Computed values

Formula	Symmetry	System	Functional	Remark	Result
Hf₀.₅Zr₀.₅O₂ (polar orthorhombic Pca2₁) doped with Ba on 6.25% of the cation sublattice and charge-balanced by vacancies on 3.12% of O sites	-	(001) film, -2% biaxial strain, Hf₁₅Zr₁₅Ba₂O₆₂ SQS cell, homogeneous polarization switching via Pbcm with O crossing the cation planes	r²SCAN+rVV10	-	anion switching displacement relative to the cations (mean) 0.622 angstrom; path-averaged dynamical charge of the anion -1.99 e
bare wurtzite ZnO(10-10) surface	-	N atom (in H3N2; bonded to 2 H and N, and to Zn of the surface) of the adsorbed product of the step N2H4 → NHNH2* + H* (N2H4 dissociates at a bond to H), adsorbed at a surface density of 0.75 × 10¹⁴ per cm²	r²SCAN ΔSCF on r²SCAN+rVV10 geometries	the product may have lower forms	N 1s core ionization energy (relative to the vacuum level of the surface with no adsorbate, calibrated using one experimental peak) 405.49 eV
HfZrO4	Pc	Ta on Hf's site next to a vacancy of O, polar orthorhombic phase, Hf and Zr in alternate (001) planes, charge 0, spin 1/2, on the O site with 2 Hf and 2 Zr at a mean 2.19 Å, about C1 symmetry	PBEsol on HSE06 geometries	-	spin population summed over all Hf atoms 0.07 electrons; spin population summed over all O atoms 0.27 electrons; spin population summed over all Ta atoms 0.45 electrons; spin population summed over all Zr atoms 0.21 electrons
amorphous indium gallium zinc oxide with an atomic ratio of In:Ga:Zn = 4:2:3	-	Ga atom (neighbours O at 1.84 and 1.88 Å; H at 1.56 and 1.67 Å; nearest metal Zn at 2.93 Å; 1.55 Å from the defect) at an O vacancy holding two H (charge 0; as two H on metals; the missing O was bonded to 1 In, 1 Ga and 2 Zn; nearest metals Ga at 1.6 Å, Zn at 1.9 Å, In at 2.5 Å, Zn at 2.7 Å and Zn at 3.4 Å)	LAK ΔSCF on r²SCAN geometries	not checked against measurements; a learned potential made the glass	Ga 2p chemical shift in binding energy, referenced to the average of all Ga sites in the defect-free film -0.08 eV
the reaction Hf(N(CH3)2)4* → Hf(CH3NCH2)(N(CH3)2)3* + H* on Si-terminated HfSi(210) (axes b < c < a)	-	-	RPBE//rev-vdW-DF2	-	transition-state energy referenced to the vapor-phase reactant 1.13 eV
amorphous Ga-Zn-O with Ga:Zn = 1:2	-	O atom (neighbours Ga at 1.82 Å (which has 4 O), Ga at 1.84 Å (4 O), Zn at 1.96 Å (3 O); 2.49 Å from the defect) at an O vacancy with one H 2.9 Å away (charge 0; as H on metal; the missing O was bonded to 1 Ga and 3 Zn; the metals nearest to the vacant site are Zn at 1.7 Å, Zn at 1.9 Å, Ga at 3.4 Å, Zn at 3.4 Å and Ga at 3.6 Å)	r2SCAN	not checked against measurements; a learned potential made the glass; this form is never the stable one in HSE06	¹⁷O isotropic hyperfine coupling constant -49.7 MHz; principal ¹⁷O hyperfine coupling constant of smallest magnitude -44.5 MHz; ¹⁷O hyperfine principal value (intermediate in magnitude) -44.6 MHz; principal ¹⁷O hyperfine coupling constant of largest magnitude -60.0 MHz
solid NiCl₂	R-3m	etch reaction NiCl2(s) + 2 Hacnac(g) → Ni(acnac)2(g) + 2 HCl(g) (acnac = 4-iminopent-2-en-2-olate)	HSE06-D3(BJ)//r²SCAN+rVV10	only r2SCAN+rVV10 has a lab check's verdict	overall ΔE per removed atom 1.94 eV
Ti₂N	P4₂/mnm, No. 136	iron diffusion by exchange with a vacancy, substituting for Ti, as a complex with a vacant Ti site	PBEsol on r²SCAN geometries	-	local magnetic moment on Fe in the transition state 0.96 μ_B
single Zr atom adsorbed at a close-packed step of Cu(100)	-	-	r²SCAN+rVV10	the adatom is metastable, as it's lower once it enters or rearranges the surface	shortest distance to an Cu atom at the bottom of the step 2.57 angstrom; Bader charge at the foot of the step 1.28 e; absolute value of the Hirshfeld magnetic moment at the step's foot 0.00 μ_B
amorphous In-Ga-O with In:Ga = 2:1	-	O atom (bonded to 4 In at 2.13 to 2.26 Å), defect-free, melt-quenched sample 5	r2SCAN	such values missed their lab check; a learned potential made the glass	nuclear quadrupole coupling constant C_Q of ¹⁷O 2.05 MHz; electric-field-gradient (EFG) asymmetry η 0.12
amorphous In-Ga-O with In:Ga = 3:1	-	O atom (bonded to 4 In; 3.97 Å from the defect) at interstitial H (charge +1; as a hydroxyl; nearest metals Ga at 2.5 Å, In at 2.5 Å, Ga at 2.7 Å, In at 2.7 Å and Ga at 3.0 Å)	r2SCAN	such values missed their lab check; a learned potential made the glass; includes a lasting rearrangement of the glass	nuclear quadrupole coupling constant C_Q of ¹⁷O 2.37 MHz; electric-field-gradient (EFG) asymmetry η 0.39
the aqueous conversion of [Cr(C2H5O7P2)(H2O)4] (octahedral, quartet, ligand bound by 2 phosphoryl O, protonated at alcohol O and phosphoryl O) to [Cr(C2H6O7P2)(OH)(H2O)3] (octahedral, quartet, ligand bound by 2 phosphoryl O, protonated at alcohol O and phosphoryl O ×2)	-	balanced by liquid water; ligand, in any protonation state: 1-hydroxyethane-1,1-diphosphonate	PBE0-D3(BJ)/SMD//B3LYP-D4 with no outer waters	not checked against measurements	standard Gibbs free energy change at 25 °C -2.9 kJ mol⁻¹